cubic TaRuFeZn (F-43m) was studied in HISS, where its magnetic moment equals 0.28 μB/atom.
rhombohedral Y3AlAs4 (R3m) was studied in WC, where its electron effective mass equals 0.15 m_e.
trigonal Ta2NbWC2 (P3m1) was studied in PBEsol+DMFT, where its theoretical band gap equals 0.00 eV.
Within LDA, rhombohedral Ge2Se3 (R-3) is found to have a density of states within about 0.2 eV of the Fermi level of 0.502 states/eV per atom.